{"compound": "ordered In₀.₂₅Ga₀.₂₅Al₀.₅Sb", "space_group": "P-42m", "method": "PBE", "formation energy per atom [eV atom⁻¹]": -0.14}
{"compound": "gamma-P₃N₅", "space_group": "Imm2", "system": "under uniaxial strain of -2.4% in the [001] direction", "method": "PBEsol", "strain energy [meV/atom]": 3.286, "uniaxial tensile stress (negative in compression) [GPa]": -4.522}